Calculated properties

| compound | system | method | remark | result |
|---|---|---|---|---|
| V_O near the a-SiO$_2$/a-InGaZnO$_4$ interface | 2-coordinated site (all Si) in amorphous SiO$_2$, 3.0 Å away from interface 2 | HSE06 | one site in one model; one charge is only metastable; not converged with the cell's size; this method missed its lab check; includes rebonding | energy of the vertical +1 → +2 charge transition level measured from the valence band edge of amorphous InGaZnO$_4$ 0.52 eV; Franck-Condon relaxation energy in charge state +2 after the vertical transition from +1 5.31 eV; ΔQ (+2/+1) 13.6 amu^½ Å |
| V_O near the a-Al$_2$O$_3$/a-InGaZnO$_4$ interface | 3-coordinated site (all Al) in amorphous Al$_2$O$_3$, 1.4 Å away from interface 2 | HSE06 | one site in one model; a metastable level; this method missed its lab check; includes rebonding | energy of the vertical 0 → +1 charge transition level measured from the valence band edge of amorphous InGaZnO$_4$ 0.60 eV; Franck-Condon relaxation energy in charge state +1 after the vertical transition from 0 2.02 eV; ΔQ (+1/0) 7.8 amu^½ Å |